{"formula": "CoNiSi4", "sg": "C2/m", "case": "(100) surface, 18.5 Å thick layer", "xc": "DFT-PBEsol", "work function [eV]": 4.95}
{"formula": "TaMoSeS3", "case": "sheet", "xc": "DFT-PBEsol", "remark": "doubtful", "work function [eV]": 5.93}
{"formula": "Cu3Si", "case": "(100) film, about 7 Å thick", "xc": "DFT-PBEsol", "work function [eV]": 4.68}
{"formula": "IrNiGeSi", "sg": "Pmn21", "case": "(100) surface, 7.1 Å thick layer", "xc": "DFT-PBE", "work function [eV]": 4.72}
{"formula": "CuSe", "sg": "Pmmn", "case": "freestanding sheet, number of layers: 1", "xc": "r²SCAN+rVV10", "work function [eV]": 5.10}
{"formula": "Te", "sg": "Pm-3m", "case": "(111) surface, 10.9 Å thick layer", "experimental value": "Te (P3121): work function 4.7 eV (contact potential)", "xc": "DFT-PBEsol", "remark": "doubtful", "work function [eV]": 5.32}
{"formula": "C49 TiSi2", "sg": "Cmcm", "case": "(100) surface, 3.5 Å film", "experimental value": "TiSi2 (Fddd): work function 4 eV (approximate mid-value of reported values)", "xc": "DFT-PBEsol", "work function [eV]": 4.43}
{"formula": "WSi2", "case": "(001) film, about 12 Å thick, with Ge for the outermost Si", "xc": "PBE+SOC", "work function [eV]": 4.54}
{"formula": "TiNbN2", "sg": "P-6m2", "case": "(11-20) surface, 7.4 Å thick layer", "xc": "PW91", "work function [eV]": 3.38}
{"formula": "ZrSnS2TeSe", "case": "freestanding sheet", "xc": "revPBE", "remark": "doubtful", "work function [eV]": 5.27}
{"formula": "PdRu3", "sg": "Pm-3m", "case": "(111) surface, 4.4 Å thick layer", "xc": "r²SCAN+rVV10", "work function [eV]": 5.25}
{"formula": "HfSiO", "sg": "P4/nmm", "case": "(100) surface, 6.5 Å thick layer", "xc": "DFT-PBE", "work function [eV]": 4.32}
{"formula": "MnIrB4", "sg": "Pmm2", "case": "(110) surface, 9.7 Å thick layer", "xc": "DFT-PBEsol", "remark": "doubtful", "work function [eV]": 5.33}
{"formula": "orthorhombic NiGe", "sg": "Pnma", "case": "(010) surface, 6.9 Å film", "xc": "DFT-PBE", "work function [eV]": 4.41}
{"formula": "Cu4Zn", "sg": "I4/m", "case": "(110) surface, 8.2 Å thick layer", "xc": "r²SCAN+D4", "work function [eV]": 4.25}
{"formula": "MoSTe", "sg": "R3m", "case": "sheet, 2 layers", "xc": "DFT (LDA)", "remark": "doubtful", "work function [eV]": 5.84}
{"formula": "D023 ZrAl3", "sg": "I4/mmm", "case": "(100) surface, 10.0 Å thick layer", "experimental value": "ZrAl3 (phase not stated): work function 3.31 eV (1400 K, approximate)", "xc": "DFT-r2SCAN", "work function [eV]": 4.33}
{"formula": "NbWS4", "sg": "Pmma", "case": "freestanding sheet, number of layers: 1", "xc": "optB88-vdW", "work function [eV]": 6.16}
{"formula": "CaB6", "sg": "Pm-3m", "case": "(110) surface, 8.8 Å thick layer", "experimental value": "CaB6 (Pm-3m): work function 2.86 eV (thermionic emitter)", "xc": "DFT-PBE", "work function [eV]": 5.09}
{"formula": "face-centered cubic Pd", "case": "(001) surface, 5.9 Å thick layer", "experimental value": "Pd (Fm-3m): work function 5.12 eV (given as minus the chemical potential of the bulk metal)", "xc": "DFT-r2SCAN", "work function [eV]": 5.10}
{"formula": "YAs", "case": "(001) surface slab, ~12 Å thick, outermost Y replaced by Lu", "xc": "DFT-PBEsol", "work function [eV]": 4.23}
{"formula": "CoNiSi", "sg": "Pmn21", "case": "(100) surface, 7.4 Å thick layer", "xc": "DFT-r2SCAN", "work function [eV]": 4.95}
{"formula": "CoNiSi2", "sg": "P21", "case": "(001) surface, 13.3 Å thick layer", "xc": "DFT-PBEsol", "work function [eV]": 4.84}
{"formula": "HfZrSe2Te2", "sg": "Pm", "case": "freestanding sheet, number of layers: 1", "xc": "DFT (LDA)", "work function [eV]": 5.10}